Calculated properties

1. oxygen vacancy near the a-Al2O3/a-SiO2 interface, 5.2 Å into the amorphous Al2O3 from interface 1, total charge 0, reaction: among the atoms of the O vacancy + H2, a step that breaks Al-O, Al-H, Al-H, Al-O, Al-H and Al-O and forms Al-O, Al-O, Al-O and Al-H: HISS (remark: one path at one site in one model; a more direct path may be much lower; not checked against measurements) energy of the transition state with respect to the neutral site plus free H2 -0.89 eV